DFT results

Q: What does DFT-r2SCAN give for the (110) surface plane of Heusler MnCu₂In (8.6-Å-thick slab)?
A: The magnetization M is 1.1 μB per atom.